Calculated properties

* ThCuPO (P4/nmm), (110) biaxial strain, ε = -1%: r²SCAN cell volume per atom 15.5 A^3/atom
* ordered In0.2Ga0.8N (Cm): MACE-MPA-0 (machine-learned potential) formation enthalpy -0.39 eV atom⁻¹